Computed values

r2SCAN on r2SCAN+rVV10 geometries predicts that a surface Mo atom (bonded to 10 Mo, and to N and Hf of the adsorbate; 0.2 Å above the adsorbate-free surface's top heavy atom) beside the adsorbed product of the step Hf(NMe2)4 → Hf(NMe2)3* + NMe2* on bare Mo(110) (coverage 0.89 per nm²) (remark: the product may have lower forms) has a ground-state QTAIM charge of Mo of 0.23 e and a Bader charge on Mo in the core-hole state, including the charge of the hole of -0.22 e.